bare amorphous InGaZnO4, C atom (in C2H5; bonded to 3 H and C) of reacted AlEt3 (split into C4H10Al (on O) and C2H5 (on Ga)), coverage 0.86 per nm²
functional: HSE06 ΔSCF on r²SCAN+rVV10 geometries
remark: not checked against measurements; one small patch, and a learned potential made the glass; other products may be lower
shift in carbon 1s binding energy from that of carbon bonded to 3 H and one C in the gas-phase AlEt3 monomer: 0.32 eV

Bi adatom on free-standing 1L 1H-WS<sub>2</sub> with a V_W + 3V_S defect complex of adjacent sites, cut from the upper face, landing site when arriving from above
functional: r²SCAN+rVV10
remark: this method missed its lab check
height above the mid-plane of the sheet: 1.91 Å

cleavage of the Hf–O bond by H<sub>2</sub>O<sub>2</sub> (O–O bond retained) in water for the Hf(OH)<sub>2</sub>F-OHf(OH)<sub>3</sub> cluster model of HfO<sub>2</sub>, explicit solvation by 3 further H2O, 1 mol dm⁻³ etchant, mechanism in which the metal first coordinates the new ligand
functional: ωB97M-V/C-PCM//B3LYP-D4
remark: this method missed its lab check; includes the metal's uptake of water; the metal may hold too few waters; forms with a further bridge, which can be much lower, were left out
ΔG(TS5, Hf-O breaking) at 25 °C relative to separated reactants: -95.2 kJ/mol
relative free energy of the product complex (PC) at 25 °C, with the sum of the isolated reactants set to zero: -92.7 kJ/mol

Bi substituting for Cu at the Σ5 (210)[001] symmetric tilt grain boundary in fcc Cu, one Bi atom per 0.14 nm² of boundary, pulled along its normal at 0 K with the lateral lattice held, 30-site bicrystal 3.6 Å across at its narrowest with boundaries 12 Å apart
functional: RPBE
remark: not checked against measurements; usually a few % past an instability
ideal tensile strength (maximum normal stress): 8.5 GPa

In-substituted polar orthorhombic Hf<sub>0.5</sub>Zr<sub>0.5</sub>O<sub>2</sub> with In on 12.5% of cation sites and 3.12% of the O sites vacant to compensate it, zero stress, single Hf<sub>14</sub>Zr<sub>14</sub>In<sub>4</sub>O<sub>62</sub> SQS, homogeneous polarization switching via Pbcm, O ions crossing the cation planes
functional: HSE06 on r²SCAN+rVV10 geometries
remark: not checked against measurements
switching barrier E<sub>b</sub>: 197.9 meV per formula unit

H at an asymmetric GB (Σ75, 52.2°, (3 -4 0)/(2 -11 10)) in NiAl (CsCl prototype), lowest configuration found in the search, areal density 3.25 solute atoms/nm²
functional: RPBE
remark: not checked against measurements
average ΔE<sub>seg</sub> per solute relative to the lowest-energy bulk site in NiAl (negative values favor segregation): -0.56 eV

amorphous SiO<sub>2</sub> after drying, with 1.4 free OH/nm² and exposed, strained Si centers, surface Si atom (bonded to 4 O, and to Cl of the adsorbate; 1.5 Å below the adsorbate-free surface's top heavy atom) beside intact adsorbed AlMe2Cl, surface concentration Γ = 0.69 nm⁻²
functional: r²SCAN+rVV10
remark: one small patch, and a learned potential made the glass; the surface is metastable, as it has a lower form; at best metastable, as a reacted form is lower
smallest bonded Si–O distance: 1.65 Å
longest Si–O bond length: 2.05 Å
Si–Cl bond length to the adsorbate: 2.19 Å

(110) surface of cubic (Fm-3m) ZrO2, bare, lowest termination found
functional: r²SCAN+rVV10
remark: not checked against measurements; keeps its phase only while its symmetry is held
surface energy: 1.76 J/m²

complexation equilibrium [Mn(HO<sub>2</sub>)(H<sub>2</sub>O)<sub>5</sub>]²⁺ + HO<sub>2</sub>⁻ ⇌ [Mn(HO<sub>2</sub>)<sub>2</sub>(H<sub>2</sub>O)<sub>4</sub>]⁺ + H<sub>2</sub>O in water, ligand, in any protonation state: peroxide
functional: ωB97M-V/SMD//B3LYP-D4 with no outer waters
remark: this method missed its lab check; the method's mean absolute error on like measurements is 8.1 log units; spin-contaminated
log K for binding at 25 °C: 18.3
standard Gibbs free energy of reaction at 25 °C: -104.4 kJ/mol

BPSG with an atomic ratio B:P:Si = 3:2:14 (modeled as Si<sub>28</sub>B<sub>6</sub>P<sub>4</sub>O<sub>75</sub>), reaction B-O + H2O → B-OH + H-O of one molecule with one B-O bond, at one 1.37 Å bond picked for a low transition state, with the attacked B bonded to 3 O, and the leaving O to 1 B and 1 Si at an angle of 123° to the bond, in the product
functional: r²SCAN+rVV10
remark: the glass is a bond-switching model; other bonds change too
B–O distance for the scissile bond (attacked to departing atom): 3.12 Å
B–O distance (attacked atom to the molecule's O): 1.39 Å
O(molecule)–H(transferred) distance: 1.53 Å
distance between the leaving-group oxygen and the transferring hydrogen: 1.01 Å

C11b MoSi<sub>2</sub> (112)[1-10] symmetric tilt GB with Cl on Mo sites, solute coverage of 4.89 nm⁻²
functional: DFT-r2SCAN
remark: the solute changed the boundary's structure
shortest Cl–Si interatomic distance: 2.16 Å
shortest Cl–Mo interatomic distance: 2.56 Å
net atomic charge of the Cl solute from Bader analysis: -0.80 e
Δδ<sub>n</sub> (normal expansion, relative to clean GB): 0.99 Å

model 4 of the SiO<sub>2</sub>/Si(001) interface, O atom (bonded to 1 Si at 1.65 Å; 0.0 Å from the defect's centre; 7.4 Å into the amorphous SiO2 from the interface) at an O dangling bond (backed by one Si) (charge 0; spin moment 1 μB; 7.4 Å into the amorphous SiO2 from the interface) in a stack
functional: DFT-HSE06
remark: one small model of the interface
ground-state IAO charge of O: -0.48 e

β-gallium(III) oxide [C2/m], missing Ga atom (VGa), Ga site type: 4 × O at mean 1.84 Å, spin polarization 2 μB at q = -1 and 1 μB at q = -2, metastable minimum used for q = -2
functional: DFT-HSE06
remark: one charge is never the lowest (negative U); the host also self-traps holes; such energies were too low in their lab check
vertical luminescence energy for valence-band hole capture, initial defect charge -2: 0.97 eV
vertical valence-band-to-defect transition energy, initial charge -1: 3.46 eV

amorphous Al<sub>2</sub>O<sub>3</sub> with a surface OH density of 7.2 nm⁻², surface O atom (bonded to H and 2 Al; donating an H bond to O; 2.6 Å below the adsorbate-free surface's top heavy atom) beside intact adsorbed ZrCl4, surface concentration Γ = 0.90 nm⁻²
functional: r²SCAN+rVV10
remark: one small patch, and a learned potential made the glass; the surface is metastable, as it has a lower form; a bond of the surface opens
O–H bond length: 0.99 Å
O–Al bond length: 1.79 Å
d(H···O) of the donated H-bond: 1.76 Å

the reaction Ti(N(CH3)2)2(NH2)Cl* → Ti(N(CH3)2)2Cl* + NH2* on N/Ti-terminated TiN(100)
functional: RPBE//rev-vdW-DF2
remark: this method puts whole depositions too far uphill
reaction energy E<sub>rxn</sub>, non-interacting separate adsorbates: 1.07 eV

interstitial F at the coincidence interface of Al-terminated θ-CuAl2(001) with two sheets of graphene, one solute atom per 1.08 nm², matched at 3:20 surface cells, rotated by 15°, graphene strained by 3.5% and -0.4%
functional: RPBE+D4
remark: the same calculation in r2SCAN missed its lab check; an idealized interface, with no sites tried inside the graphene
Rice-Wang change in work of separation per solute atom, solute on the CuAl<sub>2</sub> fracture surface (negative if embrittling): -0.16 eV

clean GaN(10-10), reaction Mg(C5H5)2(g) → MgC5H5* + C5H5* (dissociative adsorption; MgC5H5 goes to the N atom and C5H5 to the Ga atom) at two top atoms that surface each other across a trough (bare Ga and bare N), 1.32 nm² cell
functional: r²SCAN+rVV10
Mg–N distance for the bond formed in the reaction, in the product: 2.05 Å
C–Ga distance for the bond formed in the reaction, in the product: 2.26 Å

Σ5 (310)[001] symmetric tilt grain boundary in C11b WSi2
functional: DFT-r2SCAN
remark: not checked against measurements
γ<sub>GB</sub>: 1.528 J m⁻²
excess volume per unit area: 0.27 Å

Al3 Ru2 [I4/mmm], missing Al atom (VAl), 4-fold Wyckoff position with 4mm site symmetry
functional: RPBE + dilute-defect thermodynamics
remark: the same calculation in r2SCAN missed its lab check on diffusion in compounds; uses lower magnetic states in which it wasn't relaxed
E<sub>f</sub>^eff (300 °C, stoichiometric): 2.01 eV
effective formation energy at 300 °C with 0.2 at.% excess Al: 2.72 eV
effective formation energy at 300 °C with 0.2 at.% excess Ru: 1.30 eV

Al(CH3CH(CH2)CH3)3 adsorbed on Al-terminated θ-CuAl2(001) precovered with 1.6 dmap per nm², 1.83 nm² cell, dmap: 1-dimethylamino-2-propoxide
functional: r²SCAN+rVV10//rev-vdW-DF2
remark: the same calculation in rev-vdW-DF2 missed its lab check on clean surfaces; an adsorbed state may be short-lived; only a state on top of the layer, and a chemisorbed one may have been missed; it may split as it lands
adsorption energy (negative values indicate binding): -0.75 eV

Si(100)-(2×1) fully terminated by H–Si–Si–NH<sub>2</sub> dimers, all oriented the same way along the row, reaction N-H* + SiH(NMe2)3 → N-SiH(NMe2)2* + HNMe2 (first ligand exchange), 1.18 nm² supercell
functional: HSE06-D3(BJ)//r²SCAN+rVV10
remark: r2SCAN+rVV10 missed its lab check on barriers
intrinsic activation energy (adsorbed state to transition state): 1.28 eV
transition-state energy relative to the separated reactants: 0.60 eV
back-reaction barrier from the surface-bound products: 1.46 eV
overall barrier for reaction and desorption, taken as the largest uphill energy difference from any earlier to any later state: 1.28 eV

the reaction W(CH2)(CH3)5* → W(CH3)5* + CH2* on W(110)
functional: rev-vdW-DF2
remark: a lower path, on which other bonds change too, may exist; a reactant or product has no intact minimum
W-C separation at the saddle point for the dissociating bond: 2.79 Å
ν‡ (magnitude of the imaginary frequency, fixed slab): 93 1/cm
net Bader charge of the adsorbate at the transition state: -1.83 e

adsorbed NH<sub>3</sub> on ε-TaN(10-11) (N termination)
functional: detailed balance with unit sticking on optB88-vdW//rev-vdW-DF2
remark: the same calculation in rev-vdW-DF2 missed its lab check on binding energies
log₁₀ of the desorption rate coefficient in s⁻¹ at 200 °C: -1.6
log₁₀ of the desorption rate coefficient in s⁻¹ at 300 °C: 1.3
log₁₀ of the desorption rate coefficient in s⁻¹ at 400 °C: 3.4

single Zn atom on freestanding 1H-MoS<sub>2</sub> monolayer with one S vacancy in the top S layer
functional: rev-vdW-DF2 on r²SCAN+rVV10 geometries
remark: not checked against measurements; assumes that the spin changes freely
ΔE‡ for downward passage through the sheet, relative to the landing site on the upper face: 4.94 eV
energy barrier for penetration through the sheet from below, measured from the landing site: 4.57 eV